DFT results

GaAl₇Te₂Se₂S₄, 2D sheet
functional: DFT (PBE)
conduction band minimum below the vacuum level: 3.87 eV

Ni8Ag2Cu2SnSb3 [I4/mmm]
functional: PET-OMat-S (machine-learned potential)
remark: doubtful: the cell and its end members may not have kept one structure
mixing enthalpy with respect to P4/mmm Ni₄AgCuSn₂ and P4/mmm Ni₄AgCuSb₂: -1.497 meV/atom

SnSi₃ [R3m, #160], (11-20) surface plane, H-capped slab of thickness 8.1 Å
functional: rVV10
ionization energy: 4.85 eV

β-Sb₂Te₃ [C2/m, #12], point defect Cd_{Sb} (site 2 of 2), site fraction 1/12
functional: PET-OMAD-S (machine-learned potential)
remark: doubtful
substitution energy E_sub: -0.32 eV